{"formula": "a-InGaZnO4 (cooling rate 270 K/ps)", "case": "Ga atom (bonded to 5 O; to 4 O without the defect; 3.69 Å from the defect) at an O vacancy holding two H (charge 0; as two H on metals; the missing O was bonded to 1 In, 1 Ga and 2 Zn; nearest metals Ga at 1.9 Å, Zn at 2.1 Å, Zn at 3.1 Å, In at 3.3 Å and In at 3.4 Å)", "xc": "HSE06 on r²SCAN geometries", "remark": "such values missed their lab check; a learned potential made the glass; includes a lasting rearrangement of the glass", "quadrupole coupling C_Q of ⁷¹Ga [MHz]": 11.6}